Computed values

formula; symmetry; theory; net magnetic moment μ [Bohr magnetons per atom]; experiment
MnP; Pnma; DFT-r2SCAN; 0.8; saturation moment per atom = 0.6 μB